First-principles data

| Formula | Space group | System | Functional | Remark | Result |
|---|---|---|---|---|---|
| Hf₀.₅Zr₀.₅O₂, tetragonal, S.G. P42/nmc, cation sites 9.38% Sc and 9.38% P | - | cell and ions relaxed to zero stress, single Hf₁₃Zr₁₃Sc₃P₃O₆₄ SQS cell | hybrid DFT (HSE06) | not checked against measurements; the tetragonal cell is distorted, and is tetragonal only on average; the cell is held, and may deform if free | direction-averaged optical permittivity 4.34 |
| cuprite Cu₂O | - | interstitial H atom (Hᵢ), tetragonal (D2d) defect with net charge 0 | HSE06 at r²SCAN's lattice | - | ⟨d(H–Cu)⟩ over 4 Cu neighbors of the defect H 1.816 Å |
| iridium interstitial in amorphous AlN | - | q = +1, mean over supercells | r²SCAN+rVV10 on r²SCAN geometries | not checked against measurements; a learned potential made the glass; a lower path may be missing; an electronic state is unsure | energy barrier to migrate 10 Å from the most stable site 3.61 eV |
| 2H-WSe2 | P63/mmc | Nb on W's site next to interstitial H, 2H polytype, at the measured lattice, charge 0, atom: W with 1 H at 1.89 Å and 6 Se at 2.52 to 2.56 Å, 1.9 Å from the defect | HSE06 ΔSCF on r²SCAN geometries | such values missed their lab check, which had only other elements | binding-energy shift of the W 4f photoemission peak from its position in the defect-free material 0.33 eV |
| rutile TiO₂ | - | substitutional Pd on the Ti site (PdTi), charge -2, spin 1, about D2h symmetry, nucleus: Ti with 6 O at 1.86 to 2.00 Å, 3.57 Å from the atom with the most spin, mean of 4 alike | DD-PBE0 on HSE06 geometries | hardly checked against measurements for such a metal; the orbital term is left out, and may be large | dipolar hyperfine constant T for ⁴⁷Ti (A∥ = a_iso + 2T) 0.35 MHz |
| hexagonal La₂O₃ | P3̄m1 | Zr–O complex (Zr_La–Oᵢ), charge +1, on the O site with 6 La at 2.73 Å, atom: Zr with 6 O at 2.08 to 2.27 Å, part of the defect | DFT (r2SCAN) | - | net Bader charge on Zr in the ground state 2.57 e |
| bulk GaP (F-43m) in which 3.12% of the gallium sites are occupied by tin (impurity density 7.7×10²⁰ cm⁻³) | - | non-SOC calculation, ordered array of neutral impurities, host at its undoped r2SCAN lattice constants | DFT (r2SCAN) | the same calculation in HSE06 missed its lab check | calculated change in E_g with doping (host-like valence edge to host-like conduction edge) -0.040 eV |
| surface of dried amorphous SiO₂, with exposed Si atoms under strain and 1.4 free OH per square nanometre | - | Si atom (bonded to 2 H and 2 N) of intact adsorbed SiH2(NHtBu)2, 0.69 nm⁻² coverage | HSE06 ΔSCF on r²SCAN+rVV10 geometries | not checked against measurements; one small patch, and a learned potential made the glass; the surface is metastable, as it has a lower form | core-level Si 2p3/2 binding-energy shift (relative to Si bonded to 2 H and 2 N in gaseous SiH2(NHtBu)2) 1.57 eV |